OH-terminated amorphous Al2O3 (7.2 OH nm⁻²), reaction O-H* + HfCl4 → O-HfCl3* + HCl at a full inhibitor layer of acetic acid (bound by AcOH + OH* → C2H3O2* + H2O; 5.4 per nm²), less one molecule per cell,, 1.11 nm² surface unit cell by r2SCAN+rVV10 (remark: one patch of a glass that a learned potential made; the reference layer relaxed to a lower form; the slab has a lower form) → reacting H-Cl distance at the transition state 1.42 Å, reacting Hf-O distance at the transition state 2.16 Å, reacting O-H distance at the transition state 1.52 Å, reacting Hf-Cl distance at the transition state 2.58 Å
substitutional nitrogen impurity (N_O) in amorphous InGaZnO4 prepared by melt quenching at 3 K/ps, O site with d(O–Ga) = 1.87 Å, d(O–Zn) = 2.06 Å, d(O–In) = 2.12 Å in the defect-free cell by HSE06 (relaxed in HSE06) (remark: a learned potential made the glass; not checked against measurements, and a related check on crystals missed; one site in one model) → O vacancy filling energy relative to ½N2 (q = 0 empty, q = -1 filled, EF at the CBM, negative if exothermic) -0.14 eV, O vacancy filling energy relative to ½N2 (q = +2 empty, q = -1 filled, EF at the CBM, negative if exothermic) -0.38 eV